Al2Cs2O3F2 in C2/m was studied in r2SCAN, where its volume equals 18.6 Å³/atom.
WNb5Ta6 in Immm was studied in r2SCAN, where its states at the Fermi level equals 1.22 per eV per atom.
IrCaF6 in C2/m was studied in r2SCAN, where its electrons per atom (filled shells, Ir 5d) equals 6.4, its band centre from the valence band top (filled shells, Ir 5d) equals -3.26 eV, its electrons per atom (filled shells, F 2p) equals 5.6 and its band centre from the valence band top (filled shells, F 2p) equals -4.58 eV.
Within r2SCAN+rVV10, Bi4Zr in I-42m is found to have a unscreened plasma energy of free electrons of 3.88 eV, a least unscreened plasma energy over polarisations of 3.69 eV, a lowest plasmon of 15.13 eV, a plasmonic quality −ε1/ε2 at 633 nm of 0.10, a sunlight absorbed by an opaque piece of 38 % and a daylight through a 10 nm film of 18 %.
AlBaSi in P6_3/mmc was studied in r2SCAN, where its mean Bader basin volume (Ba) equals 29.4 Å³, its mean Bader basin volume (Al) equals 15.7 Å³ and its mean Bader basin volume (Si) equals 38.6 Å³.
Within HSE06, Sr2VO(PO4)2 in Cc is found to have a sizes of the largest moments within atomic spheres (V) of 0.74 μB.
Within r2SCAN+U, cubic perovskite CrLaO3 is found to have a mean Bader charge (La) of 2.16 e, a mean Bader charge (Cr) of 1.87 e and a mean Bader charge (O) of -1.34 e.
Within r2SCAN, Y2SnN in P63/mmc is found to have an elastic constant (C11) of 174 GPa, an elastic constant (C12) of 55.3 GPa, an elastic constant (C13) of 61.3 GPa, an elastic constant (C33) of 194 GPa and an elastic constant (C44) of 63.3 GPa.
Within r2SCAN, Al5Zn3 in P4/mmm is found to have a plasma frequency of 10.11 eV, a rms Fermi velocity of 13.6 ×10⁵ m/s, a resistivity times mean free path of 6.97 ×10⁻¹⁶ Ω m², a lowest plasma frequency of 8.87 eV, a highest plasma frequency of 10.68 eV and a resistivity times mean free path along best axis of 6.41 ×10⁻¹⁶ Ω m².
La3YO in Pm-3m was studied in r2SCAN+rVV10, where its nearest neighbours (La–O) equals 2.58 Å and its nearest neighbours (La–Y) equals 3.65 Å.
Within r2SCAN, GaRuSr2N in P4/mmm is found to have an electrons per atom (filled shells, Ru 4d) of 7.1, a band centre from the Fermi level (filled shells, Ru 4d) of -2.02 eV, an electrons per atom (filled shells, Ga 4s) of 1.7, a band centre from the Fermi level (filled shells, Ga 4s) of -5.97 eV, an electrons per atom (filled shells, Ga 4p) of 2.6 and a band centre from the Fermi level (filled shells, Ga 4p) of -1.32 eV.
Within r2SCAN+rVV10, GaCs4I5 in I4 is found to have a mean Bader charge (Cs) of 0.81 e, a mean Bader charge (Ga) of 0.56 e and a mean Bader charge (I) of -0.76 e.